[hybrid DFT (HSE06)] Sn2P2O7 (tin(II) pyrophosphate) (#15): theoretical Eg (1L) = 5.32 eV
[hybrid DFT (HSE06)] AlTe (aluminum monotelluride) (#194): theoretical Eg (1L) = 2.45 eV
[r²SCAN+rVV10] Na2ReBr6 (sodium hexabromorhenate) (#148): theoretical Eg (1L) = 2.03 eV, theoretical minimum direct band gap of the monolayer = 2.04 eV, theoretical Eg (monolayer, with SOC) = 1.77 eV
[hybrid DFT (HSE06)] W4PCl11 (#1): theoretical Eg (1L) = 1.36 eV